Simulation summary

K₂NaNpBr₆ (space group P2₁/c) | r²SCAN+rVV10 shifted to the HSE06 gap | lowest photon energy with direct absorption coefficient α_dir ≥ 1 μm⁻¹ 4.90 eV | calculated offset of the absorption onset above the band gap 1.11 eV | lowest photon energy with direct absorption coefficient α_dir ≥ 10 μm⁻¹ 5.03 eV | direct contribution to the absorption coefficient at 589 nm 0.00 per μm | ideal PCE at 0.5 μm absorber thickness (direct transitions only) 0.0 %
Tl3YI6 (space group C2) | r²SCAN shifted to the HSE06 gap + SOC | lowest photon energy with direct absorption coefficient α_dir ≥ 1 μm⁻¹ 3.17 eV | calculated offset of the absorption onset above the band gap 0.29 eV | lowest photon energy with direct absorption coefficient α_dir ≥ 10 μm⁻¹ 3.41 eV | direct contribution to the absorption coefficient at 589 nm 0.00 per μm | ideal PCE at 0.5 μm absorber thickness (direct transitions only) 2.9 %
CdB₅O₇F₃ (space group Cmc2₁) | r²SCAN shifted to the HSE06 gap | lowest photon energy with direct absorption coefficient α_dir ≥ 1 μm⁻¹ 7.09 eV | calculated offset of the absorption onset above the band gap 0.51 eV | lowest photon energy with direct absorption coefficient α_dir ≥ 10 μm⁻¹ 7.49 eV | direct contribution to the absorption coefficient at 589 nm 0.00 per μm | ideal PCE at 0.5 μm absorber thickness (direct transitions only) 0.0 %
(AsCl3)3(Cl2) (space group Cm) | r²SCAN+rVV10 shifted to the HSE06 gap | lowest photon energy with direct absorption coefficient α_dir ≥ 1 μm⁻¹ 3.87 eV | calculated offset of the absorption onset above the band gap 0.03 eV | lowest photon energy with direct absorption coefficient α_dir ≥ 10 μm⁻¹ 5.47 eV | direct contribution to the absorption coefficient at 589 nm 0.00 per μm | ideal PCE at 0.5 μm absorber thickness (direct transitions only) 0.1 %